Task: estimate the PBEsol result for YN (yttrium nitride) (Fm-3m) (at the lattice parameters of ScN).
Answer: isotropic shear modulus μ (Hill approximation) 192.7 GPa, aggregate Young's modulus Y (VRH) 502.2 GPa, elastic stiffness c11 927.1 GPa, elastic stiffness c12 174.5 GPa, elastic stiffness c44 118.8 GPa and Voigt-Reuss-Hill Poisson ratio ν_VRH 0.303